| compound | symmetry | system | theory | remark | γ_surf [J m-2] |
|---|---|---|---|---|---|
| MoGeSi | Fdd2 | (010) surface, 6.6 Å film | r2SCAN+rVV10 | doubtful: it includes the strain energy of another functional's geometry | 1.9 |
| Be3CdS2Te2(11-20) surface | R3m, #160 | 7.8 Å thin film | PBE | - | 0.2 |
| TaW3Mo(010) surface | Fmm2, #42 | 6.7 Å thin film | PBEsol | - | 3.4 |
| IrCu(11-20) surface | R-3m, #166 | 4.0 Å thin film | vdW-DF-cx | - | 3.1 |